Within BEEF-vdW on rev-vdW-DF2 geometries, an ordered monolayer of the amine C4H11N (R-NH2 → RNH2*, R = butyl) on bare Rh(111) (remark: this kind of calculation missed its lab check) is found to have a grafting density σ with minimum energy per molecule (σ = 4.02, 4.6 or 5.36) of 4.60 molecules/nm².
Within r2SCAN+rVV10 on rev-vdW-DF2 geometries, an ordered monolayer of the phosphonic acid C18H39O3P (R-PO(OH)2 → RPO3H* + ½ H2, R = octadecyl) on clean Ni(111) single-crystal surface (remark: this kind of calculation missed its lab check) is found to have a grafting density σ with minimum energy per molecule (σ = 3.21, 3.85 or 4.81) of 3.21 molecules/nm².
Within optB88-vdW on rev-vdW-DF2 geometries, an ordered monolayer of the carboxylic acid C12H24O3 (R-COOH → RCOO* + ½ H2, R = 11-hydroxyundecyl) on clean Co(0001) single-crystal surface (remark: this kind of calculation missed its lab check) is found to have a grafting density σ with minimum energy per molecule (σ = 3.81, 4.76 or 5.44) of 5.44 molecules/nm².
An ordered monolayer of the thiol C11H24OS (R-SH → RS* + H*, R = 11-hydroxyundecyl, H* on a surface anion) on uncoated AlN(10-10) substrate was studied in rev-vdW-DF2 (remark: this kind of calculation missed its lab check), where its grafting density σ with minimum energy per molecule (σ = 2.59, 3.24 or 4.32) equals 2.59 molecules/nm².
An ordered monolayer of the carboxylic acid C7H5F9O2 (R-COOH → RCOO* + ½ H2, R = 1H,1H,2H,2H-perfluorohexyl) on clean Ta(110) single-crystal surface was studied in BEEF-vdW on rev-vdW-DF2 geometries (remark: this kind of calculation missed its lab check; at one density or more, a carboxylate has bent over, and binds through its carbon too), where its grafting density σ with minimum energy per molecule (σ = 2.61, 3.26 or 3.72) equals 3.26 molecules/nm².